dehydrated amorphous SiO2 with strained, exposed Si sites and 1.4 free OH/nm², F atom (bonded to Xe, and to Si of the surface) of intact adsorbed XeF2, coverage 0.69 per nm²
functional: r²SCAN ΔSCF on r²SCAN+rVV10 geometries
remark: not checked against measurements; one small patch, and a learned potential made the glass; the surface is metastable, as it has a lower form; at best metastable, as a reacted form is lower; less sure, as electrons probably drifted into a level that the hole pulls down
core-level F 1s binding-energy shift (relative to F bonded to Xe in gaseous XeF2): 1.48 eV
final-state (screening) part of the F 1s shift (relative to F bonded to Xe in gaseous XeF2): -0.89 eV

2H-WSe2 (P63/mmc) with Nb on 3.12% of the W sites (5.0×10²⁰ cm⁻³), bulk layered crystal, periodic array of neutral dopants, at the undoped r2SCAN+rVV10 lattice, no spin-orbit coupling
functional: TASK on r²SCAN+rVV10 geometries
remark: not checked against measurements
band velocity relative to the undoped band's (corrected for the array's band folding, at the Fermi surface): 0.98
spectral weight kept by the unfolded band (at the Fermi surface): 79 %
share of the band on Nb (at the Fermi surface): 6.5 %
share of the band on the replaced atom before doping (at the Fermi surface): 2.3 %

diamond-structure Ge (Fd-3m) in which P replaces 0.781% of the atoms (N_P = 3.4×10²⁰ cm⁻³), periodic array of neutral dopants, at the undoped r2SCAN lattice, no spin-orbit coupling, conduction band edge taken at L
functional: LAK on r²SCAN geometries
remark: the same calculation in HSE06 missed its lab check
rise of the absorption edge (undoped host with as many electrons in rigid bands): 0.260 eV
optical effective mass (undoped host with as many electrons in rigid bands): 0.158 m_e
unscreened plasma energy (undoped host with as many electrons in rigid bands): 1.72 eV

amorphous 1:3:2 indium-gallium-zinc oxide, Zn atom (neighbours O at 1.89, 1.90 and 1.94 Å; nearest metal Zn at 2.94 Å; 1.88 Å from the defect) at an O vacancy (charge +1; the missing O was bonded to 1 In, 1 Ga and 2 Zn; nearest metals Ga at 1.6 Å, Zn at 1.9 Å, Zn at 2.3 Å, In at 2.7 Å and Ga at 3.5 Å)
functional: HSE06 on r²SCAN geometries
remark: a learned potential made the glass; this form is never the stable one in HSE06
net s spin on the atom (in its PAW sphere): 0.007 electrons
net p spin on the atom (in its PAW sphere): 0.021 electrons
net d spin on the atom (in its PAW sphere): 0.016 electrons

slab of Ge(111) whose top-layer atoms are each capped with one Cl, etch step (*Ge)3GeCl + NH3(g) → (*Ge)3Ge(NH2) + HCl(g) (NH3 replacing Cl), 1.25 nm² cell
functional: r²SCAN+rVV10
remark: its k-points omit Γ, so the gap may be too wide
highest occupied level of the slab (before the step, relative to vacuum): -6.27 eV
lowest unoccupied level of the slab (before the step, relative to vacuum): -4.91 eV

amorphous indium gallium oxide with an atomic In:Ga ratio of 1:2, O atom (bonded to 2 In and 1 Ga at 1.85 to 2.22 Å), defect-free, quenched sample 2
functional: r²SCAN with semicore states
remark: such values missed their lab check; a learned potential made the glass
quadrupole coupling C_Q of ¹⁷O: 5.90 MHz

Si–N bond-breaking reaction between H2F3⁻ and a cluster mimicking silicon nitride (Si(NH2)3-NHSiH3) under aqueous conditions, 3 further explicit waters, etchant at 1 mol/L, associative path
functional: B3LYP-D4/C-PCM
remark: this method missed its lab check; probably overstates the barrier, as another protonated group would leave first; ωB97M-V's Si-N barriers are far below those from measured etch rates
Gibbs energy rise at 25 °C (between the two points that set ωB97M-V's barrier): 32.5 kJ/mol

reactant complex of the gas-phase oxidative addition MoCp(CO)(NO) + Si2H6 → Mo(SiH3)2Cp(CO)(NO), singlet
functional: ωB97X-D3(BJ)
Mo-H distance (additional bond between the two reactants): 1.73 Å
Mo-H Mayer bond order (additional bond between the two reactants): 0.59
total Hirshfeld charge on the first reactant's atoms: 0.18 e

polar orthorhombic (Pca21) Hf0.5Zr0.5O2 with La on 6.25% of the cation sites and compensating vacancies on 1.56% of the O sites, (111) film at +1% biaxial strain, one quasi-random Hf15Zr15La2O63 cell, lowest unconstrained path found for polarization reversal in 32 formula units
functional: r2SCAN
remark: not checked against measurements; may be too low
switching barrier: 29.1 meV per formula unit

aqueous cleavage of the Si-N bond of Si(OSi(OH)3)(OH)2-NHSiH3 (a cluster model of nitride with silica on it) by water, 3 further explicit waters, in pure water, an alternative to the lowest path found, associative path
functional: PBE0-D3(BJ)/SMD//B3LYP-D4
remark: this method missed its lab check; ωB97M-V's Si-N barriers are far below those from measured etch rates
Gibbs energy barrier at 25 °C (largest rise from the reactants or any minimum reached first): 81.7 kJ/mol

transition state of the gas-phase ligand exchange Ir(acac)(cod) + Si2H6 → IrH(cod) + CH3C(O)CHC(CH3)OSiH2SiH3, singlet path, step 2 of 2; acac: acetylacetonate, cod: 1,5-cyclooctadiene
functional: ωB97X-D3(BJ)
Ir-O distance (bond that the reaction breaks): 2.18 Å
Ir-O Mayer bond order (bond that the reaction breaks): 0.41
Si-H distance (bond that the reaction breaks): 2.78 Å
Si-H Mayer bond order (bond that the reaction breaks): 0.00
Ir-H distance (bond that the reaction forms): 1.62 Å
Ir-H Mayer bond order (bond that the reaction forms): 0.89

the reaction CCH2CH2C* + O* → CCH2CHC* + OH* on Ru(0001)
functional: r²SCAN+rVV10//rev-vdW-DF2
remark: the same calculation in rev-vdW-DF2 missed its lab check
activation barrier from the separately adsorbed reactants: 1.62 eV

4H-SiC [P63mc], Cl on C's site next to interstitial F, 4H polytype, charge 0, on the C site with 4 Si at 1.88 to 1.90 Å, atom: Si with 3 C at 1.85 Å and 3 Si at 2.48 to 2.54 Å, 2.7 Å from the defect
functional: r2SCAN
Bader charge of Si (ground state): 1.98 e
change in the Bader charge of Si (from the perfect crystal): -0.76 e

2H-MoS2, v_{Mo}, net spin 0 μB at charge 0 and 1 μB at charge -1
functional: r2SCAN
remark: the spin is unsure; may be a broken-symmetry spin state
mass-weighted displacement ΔQ between the charge states (0/-1): 0.38 amu^½ Å
largest displacement of an atom between the charge states (0/-1): 0.02 Å

monoclinic (P21/c) Hf0.5Zr0.5O2, clamped to the polar phase's (011) plane at -1% biaxial strain, in its own lowest orientation, one quasi-random Hf16Zr16O64 cell
functional: r²SCAN+rVV10
mean Born effective charge of Hf: 5.22 e
mean Born effective charge of Zr: 5.28 e
mean Born effective charge of O: -2.62 e

an isolated pair of neutral Se and I atoms, lowest electronic state found, relative to the separate atoms
functional: scalar-relativistic r²SCAN
remark: not checked against measurements
interaction energy (1.3 Å apart): 64.63 eV
interaction energy (1.4 Å apart): 43.10 eV
interaction energy (1.5 Å apart): 28.12 eV
interaction energy (1.6 Å apart): 17.72 eV
interaction energy (1.8 Å apart): 5.716 eV
interaction energy (2 Å apart): 0.360 eV